compound & symmetry & system & theory & remark & result \\
\hline
Si(OH)₃-OGe(OH)₃ + H₃PO₄ + H₃O⁺ reaction (aqueous, Si-O cleavage, SiGe oxide cluster model) & - & 3 further explicit waters, etchant at 1 mol/L, its parts already together, associative path & ωB97M-V/SMD//B3LYP-D4 & this method missed its lab check; in ωB97M-V/SMD it lies below a neighboring minimum, so is no barrier from that side & Gibbs energy of the first transition state relative to the separated reactants (Si-O forms, 25 °C) 45.6 kJ/mol; Gibbs energy of the third transition state relative to the separated reactants (Si-O breaks, 25 °C) 58.0 kJ/mol \\
LiNbO3-type lithium metatantalate & - & Rh-on-Li substitution & r2SCAN with HSE06 band edges & a further charge may be stable & lowest stable charge -2 e \\
bare CoSi₂(111) slab whose topmost trilayer is Si–Co–Si & - & Cl atom (bonded to Al, and to Si of the surface; one of 2 alike) of intact adsorbed AlMeCl2, coverage 0.91 per nm² & r2SCAN ΔSCF on r2SCAN+rVV10 geometries & its lab check passed, but had no case like this; at best metastable, as a reacted form is lower & core-level Cl 2p3/2 binding energy (from the Fermi level, calibrated to one measured line) 199.02 eV \\
zinc-blende gallium monophosphide & - & antisite Ga on the P sublattice, in its lowest form at each charge & r2SCAN & not checked against measurements & relaxation volume (charge -2, Fermi level at the valence band top) 8.3 Å³; relaxation volume (charge -2, Fermi level at the conduction band bottom) 14.4 Å³; slope of the formation energy with tensile biaxial strain in the (001) plane (charge -2, Fermi level at the valence band top) -52 meV/%; slope of the formation energy with tensile strain under uniaxial stress along [110] (charge -2, Fermi level at the valence band top) -26 meV/% \\
gas-phase silylation reaction Mo(N(CH₃)₂)4 + SiH₂Cl₂ → Mo(N(CH₃)₂)3(SiHCl₂) + HN(CH₃)₂ & - & - & r2SCAN-D4//ωB97X-D3(BJ) & not checked against measurements; part of the path wasn't followed, so the barrier may be higher & transition-state enthalpy at 298 K (relative to the separated reactants, singlet path, step 2 of 2) 97.1 kJ/mol \\
Ta at the Σ7 (321)[-111] symmetric tilt grain boundary in fcc Ir & - & one solute atom per 0.83 nm² & RPBE & the same calculation in r2SCAN missed its lab check & segregation energy from a substitutional site in bulk Ir (negative if bound) (most stable site) -0.16 eV \\
BP (space group F-43m) doped with 6.7×10²⁰ cm⁻³ Sn occupying 1.56% of the B sublattice & - & periodic array of neutral dopants, at the undoped r2SCAN lattice, no spin-orbit coupling & HSE06 on r2SCAN geometries & this method missed its lab check & Fermi level above the valence band edge 2.046 eV; optical effective mass of the electrons 0.370 m_e; unscreened plasma energy 1.58 eV \\
diffusion of the pair of substitutional W and a vacancy on Si sites along the Σ5 (310)[001] symmetric tilt grain boundary in fluorite NiSi2 & - & - & PBEsol & not checked against measurements; the defect's lowest form includes an antisite, and might come apart & segregation energy from the same defect in bulk NiSi2 (negative if bound) -0.73 eV \\
monoclinic HfO2 & P21/c & C on O's site next to Lu on Hf's site, charge 0, spin 1/2, on the O site with 3 Hf at a mean 2.08 Å, about C1 symmetry, nucleus: O with 3 Hf at 2.04 to 2.13 Å, 2.72 Å from the atom with the most spin & r2SCAN on HSE06 geometries & - & net spin on the atom (in its Voronoi cell) 0.034 electrons \\
the reaction MoO2Br2* → MoO2Br* + Br* on Mo(321) precovered with 7.2 CO per nm² & - & 1.11 nm² cell & rev-vdW-DF2 & this method missed its lab check on clean surfaces' barriers; the layer rearranges into a higher form than its reference, and a lower one may exist; it may split as it lands; the saddle has no imaginary mode on a rigid slab & activation barrier from the adsorbed reactant 0.53 eV \\
F interstitial in amorphous Ga₂O₃ & - & mean over sites & DD-PBE0 & a learned potential made the glass; not checked against measurements; a lower hop is often missed; one hop doesn't show how mobile it is & lowest single-hop barrier (charge -1, F moves to another place) 0.98 eV \\
molybdenite (moly disulfide) & P6₃/mmc & Sn-on-Mo substitution & HSE06 & - & transition level below conduction band (-1/-2) 0.41 eV \\
In₂O₃(111) (bixbyite, hydroxylated, bridging OH: 3.4 nm⁻²) & - & O atom (in CH4GaO; bonded to H and Ga; accepting an H bond from O) of the adsorbed product of the step O-GaMe2* + H2O → O-GaMe(OH)* + CH4 (earlier: GaMe3 binds at O-H and loses Me as CH4), coverage 0.56 per nm² & r2SCAN on r2SCAN+rVV10 geometries & the product may have lower forms & Bader charge of O (ground state) -1.33 e; Bader charge of O (with the core hole, counting its charge) -0.81 e; adsorbate's gain of Bader electrons with the core hole (which overstates the charge transfer) 0.18 \\
hafnon (hafnium(IV) silicate) & - & Fe-on-Hf substitution, net spin 7 μB at charge +1 and 6 μB at charge 0, in a metastable form at charge +1 & DD-r2SCAN & the spin is unsure; such values missed their lab check & effective phonon energy (charge +1, along the +1/0 configuration coordinate) 30 meV; relaxation energy (charge 0, from the geometry of charge +1) 1.47 eV; Huang Rhys factor (charge 0, from the geometry of charge +1) 38; effective phonon energy (charge 0, along the +1/0 configuration coordinate) 34 meV; emission width at 0 K (electron capture at charge +1) 0.59 eV \\
the product complex of the gas-phase abstraction Ni(tmeda)Cl2 + F → Ni(CH3N(CH3)CH2CHN(CH3)CH3)Cl2 + HF & - & doublet; tmeda: tetramethylethylenediamine & PBE0-D3(BJ)//ωB97X-D3(BJ) & not checked against measurements; spin-contaminated & enthalpy at 298 K relative to the separated reactants -250.8 kJ/mol \\
a-InZnO (In:Zn = 2:1) & - & O atom (neighbours Zn at 1.97 Å (which has 4 O), In at 2.15 Å (4 O), In at 2.22 Å (6 O), In at 2.34 Å (6 O); 2.69 Å from the defect) at an O vacancy (charge +2; the missing O was bonded to 3 In; nearest metals In at 2.0 Å, In at 2.5 Å, In at 3.4 Å, In at 3.5 Å and In at 3.7 Å), 1 eV broadening, energy scale calibrated to ZnO's measured peak & r2SCAN with a full core hole & not checked against measurements; a learned potential made the glass & peak cross-section of the O K-edge absorption (1st of 2 peaks) 1.06 Mb; peak cross-section of the O K-edge absorption (2nd of 2 peaks) 0.72 Mb \\
added Zn atom in a-GeO₂ & - & mean over cells' lowest sites & DD-PBE0 on r2SCAN geometries & not checked against measurements; a learned potential made the glass & transition level above valence band (+2/0) 4.63 eV \\
Ga:ZrO₂ in the antipolar Pbca phase, 6.25 cation% Ga, with compensating V_O on 1.56% of O sites & - & clamped to the polar phase's (111) plane at -2% biaxial strain, in its own lowest orientation, one quasi-random Zr30Ga2O63 cell & r2SCAN+rVV10 & not checked against measurements & shortest edge of the pseudocubic cell 4.983 Å; middle edge of the pseudocubic cell 5.052 Å; longest edge of the pseudocubic cell 5.208 Å \\
reaction Ti(CH3)Cp2* → Ti(CH3)(Cp)* + (Cp)* on N/Ti-terminated TiN(100) & - & - & r2SCAN+rVV10//rev-vdW-DF2 & the same calculation in rev-vdW-DF2 missed its lab check & activation barrier from the adsorbed reactant 0.06 eV \\
hydroxylated (101) face of α-cristobalite SiO₂ with 4.9 OH nm⁻² present as single silanols & - & band of the Hf-O stretch of OH bonded to Hf (mixed with the bend of OH bonded to Hf; one mode per cell) at the reacting site before the step O-HfCl(OH)2* + H2O → O-Hf(OH)3* + HCl (earlier: HfCl4 binds at O-H and loses Cl as HCl, then H2O replaces the grafted group's Cl with OH, releasing HCl (twice)), 1.6 nm² cell & PBEsol & such values missed their lab check in r2SCAN+rVV10 & harmonic wavenumber 628 cm-1 \\
In-site vacancy near the interface of HfO₂ atop In-terminated InAs(001) & - & 1.0 Å into the InAs from interface 2, the lower cation-terminated (001) face of InAs against HfO2, at a site bonded to 2 As + 2 O & TASK & one site in one model; one charge is only metastable; the defect moves or rebonds away from this site; includes a wider rearrangement of the stack; the same calculation in HSE06 missed its lab check & transition level above valence band of InAs (-1/-2) 1.26 eV; transition level above valence band of InAs (-1/-3) 0.90 eV \\
alpha-aluminum(III) oxide & R3̄c & H at an interstitial site neighboring a Ca-on-Al substitution, charge +2, spin 1, about C1 symmetry, nucleus: Al with 6 O at 1.80 to 2.19 Å, 2.19 Å from the atom with the most spin & PBEsol on HSE06 geometries & - & quadrupole coupling eQVzz/h of ²⁷Al -6.67 MHz; net spin on the atom (in its Voronoi cell) -0.002 electrons \\
bilayer of GaSe-type Ga2SSe (S-Ga-Ga-Se from the bottom) on H-MoTe2 in AbA BccB stacking & - & sites lettered from the bottom, anions in capitals, strained to a common lattice & LDA & not checked against measurements & valence band maximum relative to the vacuum above -5.075 eV; conduction band minimum relative to the vacuum above -3.998 eV \\
decomposition of SiH₃N(CH₃)₂* to N(CH₃)₂* + SiH₃* on Si-terminated NbSi₂(101̄2) with an overlayer of 13.7 Si atoms nm⁻² & - & 1.53 nm² cell & harmonic transition-state theory on r2SCAN+rVV10//rev-vdW-DF2 & the same calculation in rev-vdW-DF2 missed its lab check on clean surfaces' barriers; the layer has a lower arrangement that the search missed; the surface itself rearranges & log10 of the reaction probability per collision from the gas (300 °C) -1.2 \\
monoclinic ZrO2 & P21/c & Se on O's site, charge -1, spin 1/2, on the O site with 3 Zr at a mean 2.09 Å, about C1 symmetry, nucleus: Zr with 7 O at 2.04 to 2.34 Å and 1 Se at 3.42 Å, 4.03 Å from the atom with the most spin & r2SCAN on HSE06 geometries & - & net spin on the atom (in its Voronoi cell) 0.033 electrons \\
tetragonal SrTiO₃(001), SrO-ended, hydroxylated and restructured, bearing OH bridged between two Sr as well as lattice OH, with 3.3 HF nm⁻² adsorbed & - & 1.21 nm² cell & r2SCAN+rVV10 & - & mean Bader charge before the modification (surface O bonded to 1 H of the added atoms) -1.33 e; mean Bader charge after the modification (surface O bonded to 1 H of the added atoms) -1.26 e; mean length of the intact back bonds to Sr before the modification (surface O bonded to 1 H of the added atoms) 2.535 Å; mean length of the intact back bonds to Sr after the modification (surface O bonded to 1 H of the added atoms) 2.744 Å \\
amorphous InGaZnO4 with 6.9 OH per nm² & - & band of the Al-O stretch of OH bonded to Al and Zn (mixed with the Al-O stretch of OH bonded to Al and In; one mode per cell) at the reacting site after the step O-AlCl2* + H2O → O-AlCl(OH)* + HCl (earlier: AlCl3 monomer binds at O-H and loses Cl as HCl), 1.2 nm² cell & PBEsol & not checked against measurements; one small patch, and a learned potential made the glass; the product may have lower forms & infrared intensity (per cell, field normal to the surface) 19 km/mol \\
a-InGaZnO (In:Ga:Zn = 1:2:1) & - & Ga atom (bonded to 4 O; to 5 O without the defect; 2.10 Å from the defect) at an O vacancy (charge +2; the missing O was bonded to 2 Ga and 2 Zn; nearest metals Ga at 2.1 Å, Zn at 2.2 Å, Zn at 2.5 Å, Ga at 2.6 Å and Ga at 3.4 Å) & LAK on r2SCAN geometries & such values missed their lab check; a learned potential made the glass & quadrupole coupling C_Q of ⁷¹Ga 22.1 MHz \\
rock salt Al0.67Sc0.33N with As on 8.33% of the anion sites & - & stress-free, one quasi-random Al32Sc16N44As4 cell & PBEsol & not checked against measurements & lattice constant a 4.343 Å \\
Mn substituting for Co at the coincidence interface of Si-terminated CoSi2(111) with N-terminated wurtzite AlN(000-1) & - & one solute atom per 1.10 nm², matched at 9:13 surface cells, rotated by 13.9°, AlN strained by 0.7% and 0.7% & r2SCAN & not checked against measurements; an idealized interface, with no sites tried inside the AlN; the conductor would break within itself first; includes a transfer of charge that parted faces wouldn't have & free-surface segregation energy from a substitutional site in bulk CoSi2 (negative if bound) (solute on the AlN fracture surface) -2.61 eV \\
clean Ni(111) & - & Cl atom (bonded to 3 Ni of the surface) of the adsorbed product of the step MoO2Cl2 → MoO2Cl* + Cl*, coverage 1.20 per nm² & RPBE ΔSCF on r2SCAN+rVV10 geometries & its lab check passed, but had no case like this; the product may have lower forms & core-level Cl 2p3/2 binding energy (from the Fermi level, calibrated to one measured line) 198.58 eV \\
adsorbed CF₂C(OH)CHC(CF₃)OH → adsorbed CF₃C(O)CHC(CF₂)OH + adsorbed H on η2-CuAl(001) with Al/Cu termination, lattice axes labelled so that b < c < a & - & - & optB88-vdW//rev-vdW-DF2 & the same calculation in rev-vdW-DF2 missed its lab check & activation barrier from the adsorbed reactant 0.69 eV; energy of the transition state relative to the gas-phase reactant -1.90 eV \\